Within PBE+D3(BJ), the (100) Be2Cd3S4Te surface [I-4m2] (film thickness 7.7 Å) is found to have an E_vac − E_CBM of 3.7 eV. A two-dimensional crystal of lead cadmium telluride PbCdTe2 [R3m] (2 layers thick) was studied in LDA (remark: doubtful), where its E_vac − E_CBM equals 4.4 eV.